First-principles data

[DFT (PBEsol)] ordered Cd0.5Zn0.5Te(010) surface (space group Cm, monoclinic), 8.8 Å film: surface formation energy = 0.3 J/m2
[WC] ordered In0.5Ga0.5S(100) surface (space group Pmn21, orthorhombic), 3.8 Å film (remark: doubtful: it includes the strain energy of another functional's geometry): surface formation energy = 0.3 J/m2
[PBE+D3(BJ)] TiSnSe4 (space group P2/m), P substituting for Se (next to 1 Sn and 2 Ti), 1 in 16: substitution energy E_sub = 1.3 eV
[DFT (PBE)] ordered Ga0.8Al0.2As(100) surface (space group I-4, tetragonal), 4.5 Å film: WF = 4.8 eV